Calculated properties

Crystal & Symmetry & Functional & Result \\
\hline
Ni3RuSi2 & Pmc21 & linear response in r2SCAN & electron-phonon coupling strength 0.24 \\
InCdPS (01-18) & R3m & r2SCAN+rVV10 & γ_surf 0.72 J m⁻² \\